Calculations on Sc2BN3 (space group P63mc) with DFT-PBE (remark: doubtful: it includes the strain energy of another functional's geometry) yield a formation energy of -0.96 eV per atom.
Calculations on ordered Sc0.25In0.75N (space group Pm-3m, #221) with PET-OMAD-S (machine-learned potential) yield a formation energy of -0.36 eV per atom.
With DFT-PBEsol, we obtain for TaOTe (space group Pmn21, #31) a formation energy of -1.25 eV per atom.
With DFT (r2SCAN), we obtain for LiHTa2O6 (space group R3) a formation energy of -2.51 eV per atom.